crystal; symmetry; system; theory; result
cubic Mn₂Co₂₁B₆; Fm3̄m, cubic; -; PBE; "density of states within about 0.4 eV of the Fermi level 1.174 states/eV per atom; spin polarisation near the Fermi level -32.34 %; largest spin moment on one atom 2.802 μB"
trigonal Ti₂SSe₃; P3m1, trigonal; same cell size and shape as Mo₂SSe₃; rev-vdW-DF2; density of states within about 0.4 eV of the Fermi level 0.468 states/eV per atom
skutterudite FeSb₃; -; -; PBEsol; "density of states within about 0.4 eV of the Fermi level 0.744 states/eV per atom; spin polarisation near the Fermi level -59.70 %; shear modulus (Hill average) 47.85 GPa; Young's modulus (Hill average) 122.2 GPa; elastic constant C11 188.2 GPa; elastic constant C12 43.12 GPa"
hexagonal V₆As₅P; P6̄2m, hexagonal; pressure: 1.5 GPa; PBEsol; density of states within about 0.4 eV of the Fermi level 0.685 states/eV per atom
monoclinic Co₄B₃; C2/c, monoclinic; +1% [001] uniaxial strain; PBEsol; "density of states within about 0.4 eV of the Fermi level 0.956 states/eV per atom; spin polarisation near the Fermi level -21.61 %; largest spin moment on one atom 0.300 μB"
orthorhombic Co₂SnSi; Imm2, orthorhombic; (100) biaxial strain, ε = -3%; WC; density of states within about 0.4 eV of the Fermi level 0.656 states/eV per atom
orthorhombic WTe₂; -; (001) biaxial strain, ε = -3.6%; r2SCAN+D3(BJ); "density of states within about 0.4 eV of the Fermi level 0.206 states/eV per atom; energy relative to the unstrained cell 42.07 meV/atom; mean in-plane stress, positive in tension -7.597 GPa"
monoclinic HfZr₂N₃; P2/m, monoclinic; (001) biaxial strain, ε = -1.5%; PBEsol; density of states within about 0.4 eV of the Fermi level 0.307 states/eV per atom